With r²SCAN+D3(BJ), we obtain for Ga2Te2ClBr (P1) (P1 order) a hole conductivity effective mass (directional harmonic mean) of 0.518 m0 and a relative energy vs. Cm ordering of 0.596 meV atom⁻¹.
With SOGGA, we obtain for tin scandium selenide (Sn3Sc2Se6) (P-31m) (remark: doubtful: the gap is so narrow that the bands may be inverted) a hole conductivity effective mass (directional harmonic mean) of 2.127 m0.